First-principles data

PBE+D3(BJ) predicts that BiSb₅Te₉ (Cm) has a mean spacing of the layers of 9.975 Å.

r²SCAN+rVV10 gives SnBiSbTe4 (C2/m) a mean spacing of the layers of 14.11 Å.

PBE+D3(BJ) predicts that HfZrS2Te2 (Pm) has a mean spacing of the layers of 6.227 Å.

r²SCAN+D3(BJ) predicts that ordered Hf₀.₅Ti₀.₅S₂ (C2/c) has a mean spacing of the layers of 5.776 Å.

PBE+D3(BJ) gives SnZrSe₄ (C2/m) a mean spacing of the layers of 5.992 Å.

PBE+D3(BJ) gives BiSbS₃ (C2/m) a mean spacing of the layers of 8.786 Å.

r²SCAN+D3(BJ) gives YCI (C2/m) a mean spacing of the layers of 10.47 Å.

PBE+D3(BJ) predicts that VTiS₄ (P2/m) has a mean spacing of the layers of 5.555 Å.

PBE+D3(BJ) predicts that Bi₂Sb₂Se₃Te₃ (Pm) has a mean spacing of the layers of 9.706 Å.

r²SCAN+D3(BJ) predicts that Sn₃TaSe₈ (C2/m) has a mean spacing of the layers of 6.173 Å.

PBE+D3(BJ) gives InYTe₂Cl₂ (Pc) a mean spacing of the layers of 6.516 Å.

r²SCAN+D3(BJ) gives MoWS₂Se₂ (Cm) a mean spacing of the layers of 6.386 Å.

rev-vdW-DF2 predicts that PtMnS₄ (P2/m) has a mean spacing of the layers of 5.111 Å.

PBE+D3(BJ) gives ordered Bi₂Se₂.₅Te₀.₅ (C2/m) a mean spacing of the layers of 9.561 Å.

PBE+D3(BJ) gives SnTiSe₄ (C2/m) a mean spacing of the layers of 5.794 Å.

PBE+D3(BJ) predicts that WNbS₂Se₂ (Cm) has a mean spacing of the layers of 6.071 Å.

PBE+D3(BJ) predicts that ordered Sb₂S₁.₅Te₁.₅ (Cm) has a mean spacing of the layers of 9.627 Å.

r²SCAN+D3(BJ) gives SnSSe (Cm) a mean spacing of the layers of 6.108 Å.

rev-vdW-DF2 predicts that NiV₂O₆ (nickel metavanadate) (C2/m) has a mean spacing of the layers of 6.924 Å.

PBE+D3(BJ) gives HfZrSe3Te (Pm) a mean spacing of the layers of 6.260 Å.

PBE+D3(BJ) predicts that Sb₆SSe₂Te₆ (Cm) has a mean spacing of the layers of 9.693 Å.

PBE+D3(BJ) gives ordered Mg₀.₅Zn₀.₅Cl₂ (C2/m) a mean spacing of the layers of 5.868 Å.

PBE+D3(BJ) predicts that ordered In₀.₂₅Ga₀.₇₅Se (Cm) has a mean spacing of the layers of 8.053 Å.

r²SCAN+rVV10 gives CrVP₂Se₈ (C2) a mean spacing of the layers of 6.436 Å.

PBE+D3(BJ) gives W₂NbS₆ (Cm) a mean spacing of the layers of 5.903 Å.

PBE+D3(BJ) gives ordered MoS₀.₅Se₁.₅ (C2/m) a mean spacing of the layers of 6.299 Å.

PBE+D3(BJ) predicts that CdSbSe3 (C2/m) has a mean spacing of the layers of 6.852 Å.

rev-vdW-DF2 predicts that SnGeSSe (P2₁/m) has a mean spacing of the layers of 11.31 Å.

PBE+D3(BJ) predicts that SnVSe₄ (P2/m) has a mean spacing of the layers of 5.673 Å.

rev-vdW-DF2 predicts that SnPtSSe3 (C2/m) has a mean spacing of the layers of 5.571 Å.

PBE+D3(BJ) gives monoclinic GaTe (C2/m) a mean spacing of the layers of 7.274 Å.

r²SCAN+D3(BJ) predicts that Nb₂PdS₃Se₃ (Cm) has a mean spacing of the layers of 5.987 Å.